Compound & Case & Functional & Remark & Result \\
\hline
Ir(111), with a quarter layer of O in fcc hollows (2×2) & C atom (bonded to 2 H and 2 C) of intact adsorbed CpH, coverage 0.98 per nm² & RPBE ΔSCF on r2SCAN+rVV10 geometries & not checked against measurements; a bond of the surface opens & core-level C 1s binding-energy shift (relative to C bonded to 2 H and 2 C in gaseous CpH, after adding the adsorbate-free surface's work function) -1.22 eV \\
Cu(111) (clean surface) & C atom (bonded to 2 C, and to 3 Cu of the surface; one of 2 alike) of intact adsorbed 3-hexyne, surface coverage 0.67 nm⁻² & PBEsol ΔSCF on r2SCAN+rVV10 geometries & not checked against measurements & core-level C 1s binding-energy shift (relative to C bonded to 2 C in gaseous hexyne, after adding the adsorbate-free surface's work function) -1.08 eV \\